Calculated properties

## gaseous TaH5, name: tantalum pentahydride
binary-encounter-Bethe (BEB) theory on G0W0 levels//ωB97X-D3(BJ) results
remark: not checked against measurements
peak value of the total electron ionisation cross-section Q_ion: 7.82 Å²
electron impact energy at maximum σ_ion: 62 eV

## arsenic vacancy (V_As) close to the interface of gallium-terminated GaAs(001) with HfO2, 7.6 Å into the GaAs from interface 1, the upper cation-terminated (001) face of GaAs against HfO2, site bonded to 4 Ga
TASK results
remark: one site in one model; the same calculation in HSE06 missed its lab check
effective U for charge state +2: -0.54 eV
effective U for charge state +1: 1.30 eV
effective U for charge state 0: -0.15 eV

## initially bare Si(100), with buckled dimers (p(2×2)), after adsorbing 6.8 N per nm², reaction NH3(g) → N(surface) + 3/2 H2(g), 1.18 nm² cell
rev-vdW-DF2//r2SCAN+rVV10 results
remark: r2SCAN+rVV10 missed its lab check on metals; a rebuilt layer, which a real surface needn't reach
average reaction energy from zero to this coverage: -0.38 eV

## amorphous In-Zn oxide (In:Zn = 1:2), O atom (of a hydroxyl; neighbours Zn at 1.93 Å (which has 4 O), In at 2.27 Å (7 O), Zn at 2.36 Å (5 O); H at 0.986 Å; 0.99 Å from the defect) at interstitial H (charge -1; as a hydroxyl; nearest metals Zn at 2.2 Å, Zn at 2.4 Å, Zn at 2.5 Å, In at 2.7 Å and In at 2.7 Å)
LAK ΔSCF on r2SCAN geometries results
remark: a learned potential made the glass; metals trap two of the electrons, and in HSE06 such forms are almost never as stable as charge +1; includes a lasting rearrangement of the glass; without the cell's charged background, about 0.2 eV higher per unit of positive charge
oxygen 1s core-level binding energy minus its mean value in the film without defects: 0.81 eV